Calculated properties

Tl2ThTe3 (C2/m), (001) surface | DFT-r2SCAN (remark: may be polar) | surface energy: 0.5 J/m²
trigonal Zr$_2$TiC$_3$(10-12) surface (P-3m1) | the study of adsorption in BEEF-vdW (on RPBE's structures) | spread of the adsorption energy of H over BEEF-vdW's ensemble: 0.12 eV
tetragonal scheelite BiVO4 (I41/a) | DFT-HSE06 | calculated band gap: 3.4 eV
monoclinic yttrium oxide(0 1 0) surface | band alignment in G0W0 (on r2SCAN's bands) | ionisation energy by G0W0: 6.23 eV | electron affinity by G0W0: -0.03 eV [lab value: Y2O3 (Ia-3): electron affinity = 1.84 eV]
tetragonal Sr$_2$Cu$_2$CoO$_2$Se$_2$ (I4/mmm) | DFT-HSE06 | calculated band gap: 2.3 eV
triclinic Bi$_8$Zn$_{16}$V$_7$SbO$_{48}$ (P1) | DFT-r2SCAN | density: 6.29 g/cm³ | energy above competing phases: 21 meV/atom | cohesive energy: 4.53 eV/atom
monoclinic arsenic trioxide(0 0 1) surface (P2$_1$) | r2SCAN+rVV10 | surface energy: 0.1 J/m²
hexagonal barium zinc orthosilicate (P6$_3$) | DFT-r2SCAN | energy of formation: -2.8 eV per atom
tetragonal LiCd$_2$GaTe$_4$(1 1 0) surface (I-4) | r2SCAN+rVV10 | surface energy: 0.6 J/m²
Ti6NbRh5 (Immm), (100) surface | DFT-r2SCAN | work function: 4.3 eV
rhombohedral Y$_3$IrO$_6$ (R-3), Mg atom occupying an Ir lattice site ($\mathrm{Mg_{Ir}}$) | r2SCAN, against HSE06's band edges | defect's acceptor level, above the valence-band top: 0.89 eV | defect's deepest level, from the nearer band edge: 0.89 eV
FeAl7W8O32 (Cm) | r2SCAN+U (remark: the magnetic order is undecided) | largest atomic moment: 3.96 μB | magnetisation: 0.12 T | lead of parallel spins over the best other order: 0.0 meV per magnetic atom
RbAg3Te2 (C2/m) | DFT-HSE06 | calculated band gap: 0.9 eV
tetragonal Mg$_4$VO$_5$ (I4/m) | r2SCANh | volume: 9 Å³ per atom
monoclinic Sr$_7$Cu$_8$MgO$_{16}$ (C2/m) | r2SCAN+U | energy of formation: -1.9 eV per atom
LiNbO3-type magnesium titanate(11-26) surface | DFT-r2SCAN (remark: may be polar) | surface energy: 1.7 J/m²
orthorhombic GaAlAsP (I2$_1$2$_1$2$_1$) | a search for surface states (r2SCAN) (remark: may differ on a face or cut of like energy) | calculated reach of empty surface states into the gap: 0.45 eV | calculated reach of filled surface states into the gap: 0.00 eV | calculated part of the gap that surface states fill: 0.45 eV
trigonal CaCd$_4$Te$_5$ (P3m1) | DFT-PBEsol | energy of formation: -0.6 eV per atom
tetragonal Zr$_2$Pd(0 0 1) surface (I4/mcm) | r2SCAN+rVV10 | work function: 4.0 eV
hexagonal CrGe$_2$ (P6$_2$22) | r2SCAN, from the elastic constants | longitudinal sound speed of a polycrystal: 4.48 km/s | shear sound speed of a polycrystal: 2.85 km/s | Debye temperature from the elastic constants: 375 K
tetragonal Nb$_4$W$_5$ (I4/mmm) | DFT-r2SCAN | energy of formation: 0.0 eV per atom
1T-titanium ditelluride (P-3m1) | r2SCAN+D4 | density: 6.06 g/cm³ | energy above competing phases: -35 meV/atom | states at Fermi level: 0.41 per eV per atom [lab value: density = 6.34 g/cm³ (hexagonal)]
hexagonal Au$_{10}$In$_3$ (P6$_3$/m) | DFT-r2SCAN | net moment: 0.0 μB per atom
triclinic ZnNi$_3$B$_4$O$_{10}$ (P1), neutral Ni vacancy ($\mathrm{V_{Ni}}$) | r2SCAN+U | change of the net moment by a vacancy: 2.34 μB
orthorhombic Zn$_2$SnGeN$_4$(0 1 0) surface (Pmn2$_1$) | DFT-r2SCAN | semilocal electron affinity: 4.55 eV | semilocal ionisation energy: 5.57 eV
tetragonal PdCuH(1 0 1) surface (P4/nmm) | DFT-r2SCAN (remark: on (101), nearest to Pd) | barrier to splitting gaseous H2 in r2SCAN: 0.211 eV | barrier to splitting adsorbed H2 in r2SCAN: 0.32 eV | transition-state energy for splitting H2 in r2SCAN: 0.17 eV | energy of H2's fragments side by side in r2SCAN: -0.22 eV
CdSe (Fm-3m) | DFT-HSE06 | calculated band gap: 0.3 eV [lab value: CdSe (P63mc): band gap = 1.7 eV (300 K)]
monoclinic BiFeO (P2/c) | r2SCAN+rVV10 | density: 8.45 g/cm³ | energy above competing phases: 233 meV/atom | cohesive energy: 4.19 eV/atom | states at Fermi level: 0.60 per eV per atom
triclinic K$_4$HfO$_4$(0 1 1) surface (P-1) | DFT-r2SCAN | surface energy: 0.4 J/m²
triclinic Cd$_3$Re(H$_2$PO$_3$)$_8$·4H$_2$O (P1) | DFT-r2SCAN | energy of formation: -1.4 eV per atom
rhombohedral ordered Hg$_{0.2}$Cd$_{0.8}$S (R3m) | derived from HSE06, and from the study of doping limits (r2SCAN+rVV10, against HSE06's band edges) | span between the two doping limits: 1.79 eV
rhombohedral Sc$_{15}$In$_{16}$AsO$_{48}$ (R3) | r2SCANh | volume: 12 Å³ per atom